First-principles data

r²SCAN+rVV10 gives a Cl atom (in Cl3Ge; bonded to Ge, and to Hf of the surface; one of 2 alike) of reacted GeCl4 (split into Cl3Ge (on Hf and O) and Cl (on Hf)) on pristine monoclinic HfO2(-111) (coverage 0.76 × 10¹⁴ cm⁻²) (remark: other products may be lower) a bond length Cl-Ge of 2.18 Å, a bond length Cl-Hf (to the surface) of 2.96 Å and a height above the adsorbate-free surface's top heavy atom of 2.0 Å.